Calculated properties

Within r2SCAN meta-GGA, InAlAsSb (space group Pmc2₁) is found to have a calculated smallest direct gap of 0.692 eV.

Within BEEF-vdW, CdZn₄Se₃Te₂ (space group Cm) is found to have a calculated smallest direct gap of 0.581 eV.

Within HSE06+D3, C₄H₉N (space group P2₁/c) (+2.25% shear deformation between [100] and [010]) (remark: doubtful: the cell may not be fully relaxed) is found to have a calculated smallest direct gap of 5.610 eV and a hole mass (harmonic mean over directions) of 3.394 m_e.

pyrite-type ZnO₂ was studied in GLLB-SC, where its calculated smallest direct gap equals 4.402 eV.

Within DFT (PBEsol), cubic GaN (under uniaxial strain of -2.4% in the [110] direction) is found to have a calculated smallest direct gap of 1.659 eV. Measurements on unstrained GaN (zincblende, F-43m) find a band gap of 3.3 eV (direct).

C₅H₁₁NO₅ (space group Cc) (at 6 GPa) was studied in rVV10, where its calculated smallest direct gap equals 4.632 eV.

Within DFT-LDA, Ba₂LuBiO₆ (space group R-3) is found to have a calculated smallest direct gap of 2.124 eV.

NOClF₄ (space group I4cm) (at 0.5 GPa) was studied in HSE06+D3, where its calculated smallest direct gap equals 3.696 eV.

Within HSE06 hybrid DFT, HfOSe (space group P4/nmm) is found to have a calculated smallest direct gap of 1.648 eV.

Ga₂AlB₂As₅ (space group Cm) ((010) biaxial strain, ε = +1%) was studied in DFT (PBEsol), where its calculated smallest direct gap equals 0.202 eV.

Within r2SCAN meta-GGA, CdZn₂STe₂ (space group C222) ((001) biaxial strain, ε = +2%) is found to have a calculated smallest direct gap of 0.501 eV.

Within HSE12, SnGe2SiSe8 (space group P-4) (-1% biaxial strain in the (100) plane) is found to have a calculated smallest direct gap of 2.996 eV.

C6H10Cl4N4Pt (space group P-1) (at 6 GPa) was studied in HSE06+D3, where its calculated smallest direct gap equals 4.051 eV.

SnO₂ (space group P1) was studied in PBEsol+D3(BJ), where its calculated smallest direct gap equals 2.501 eV. Measurements on SnO2 (P42/mnm) find a band gap of 3.7 eV (n-type).

Be2ZnCd5S8 (space group C2) was studied in HSE06 hybrid DFT, where its calculated smallest direct gap equals 2.876 eV.

Within evGW@r2SCAN, HfO₂ (space group Pbcn) (under uniaxial strain of +0.75% in the [001] direction) is found to have a calculated smallest direct gap of 7.345 eV. Experimentally, unstrained HfO2 (phase not stated) has a smallest direct gap of 5.9 eV.

Within r2SCAN meta-GGA, PbS₃ (space group P2₁/m) is found to have a calculated smallest direct gap of 0.486 eV.

BaB2O3F2 (space group P31m) was studied in HSE06 hybrid DFT, where its calculated smallest direct gap equals 9.334 eV.

Within r2SCAN+rVV10, RaPb₂P₂ (space group P-3m1) is found to have a calculated smallest direct gap of 0.784 eV.

OsO4 (space group C2/c) (at 1.5 GPa) was studied in r2SCAN+D3(BJ) (remark: doubtful: two programs disagree under rev-vdW-DF2), where its calculated smallest direct gap equals 3.438 eV.

Within HSE06 hybrid DFT, Cu₂HgTiS₄ (space group I-42m) is found to have a calculated smallest direct gap of 1.461 eV.

C5H13Cl3N2Zn (space group P21) was studied in LAK, where its calculated smallest direct gap equals 5.738 eV.

HgCd₄Se₅ (space group I-4) was studied in HSE06 hybrid DFT, where its calculated smallest direct gap equals 1.203 eV.

SnGe₆Si (space group Amm2) was studied in PBEsol0, where its calculated smallest direct gap equals 0.770 eV.